Simulation summary

## orthorhombic K3ScP2 (Ibam), absolute temperature 600 K
r2SCAN+rVV10 results
lattice thermal conductivity within one 100 nm grain (a): 0.56 W/(m K)
lattice thermal conductivity within one 100 nm grain (b): 0.61 W/(m K)
lattice thermal conductivity within one 100 nm grain (c): 0.96 W/(m K)